First-principles data

At the r²SCAN level, Ru2Co2NiRh [Pmm2] shows a density of electronic states g(E) within roughly 0.4 eV on either side of the Fermi level of 1.083 states/eV per atom, an electron spin polarization in an energy window around EF of -30.69 % and a largest single-site spin moment (m_max) of 1.968 μB.
At the N12 level, Hf substituting for W in Zr2W2C3 [R-3m] (1 in 8) (remark: doubtful: it includes the strain energy of another functional's geometry) shows an energy of substitution of -0.65 eV.